the study of a defect (r2SCAN, along one configuration coordinate) predicts that a Ge-on-As substitution in arsenic anhydride (space group P212121) has a defect's Huang-Rhys factor of 20.3.